- trigonal BaCaMgCd₆P₆ [P312]: r2SCAN net magnetic moment 0.00 μB per atom
- Zr2MnCo4SnSb2 [P3m1]: r2SCAN (remark: the magnetic order is undecided) net magnetic moment 0.50 μB per atom
- trigonal Li₂Zn₂Mo₂O₉ [P3̄c1]: HSE06 net magnetic moment 0.00 μB per atom
- monoclinic ZnSc₈Hf₆N₁₅ [C2/m]: PBEsol net magnetic moment 0.00 μB per atom
- Pt5Si3 [Amm2]: PBEsol net magnetic moment 0.00 μB per atom
- KFeF3 [Pm-3m]: r2SCAN net magnetic moment 0.00 μB per atom
- HfZr6TaN8 [Fm-3m]: PBEsol net magnetic moment 0.00 μB per atom
- trigonal GeAsSe [P3̄m1]: r²SCAN+rVV10 net magnetic moment 0.00 μB per atom
- SrIn [Fdd2]: r2SCAN net magnetic moment 0.00 μB per atom
- Ga2MoN4 [R-3]: r2SCAN net magnetic moment 0.00 μB per atom
- orthorhombic La₂BiO₂ [Cmcm]: r2SCAN net magnetic moment 0.00 μB per atom
- hexagonal Sc₃AlB₈ [P6/mmm]: r2SCAN net magnetic moment 0.00 μB per atom
- CdZn3B6O13 [R3m]: r2SCAN net magnetic moment 0.00 μB per atom
- cubic Ti₃GaC [Pm3̄m]: r2SCAN net magnetic moment 0.00 μB per atom
- monoclinic Sc₂Si₄O₁₁ [P2₁/c]: r2SCAN net magnetic moment 0.00 μB per atom
- tetragonal Ag₂CuSbSe₄ [I4̄2m]: HSE06 net magnetic moment 0.00 μB per atom
- monoclinic Mn₃RhPd₂ [C2/m]: r2SCAN (remark: the magnetic order is undecided) net magnetic moment 0.00 μB per atom
- hexagonal HgNbHSe₂ [P6̄m2]: r²SCAN+rVV10 net magnetic moment 0.00 μB per atom
- Zr13Re2 [I4/m]: r2SCAN net magnetic moment 0.00 μB per atom
- trigonal RbAuZn [P3̄m1]: r2SCAN net magnetic moment 0.00 μB per atom
- cubic SrTiO3 [Pm-3m]: r2SCAN net magnetic moment 0.00 μB per atom
- orthorhombic ScGaO₃ [Pbcn]: r2SCAN net magnetic moment 0.00 μB per atom
- tetragonal La₂C₂N [I4₁/amd]: r2SCAN net magnetic moment 0.00 μB per atom
- triclinic RuOs₂GaAlSi₃ [P1̄]: r2SCAN net magnetic moment 0.00 μB per atom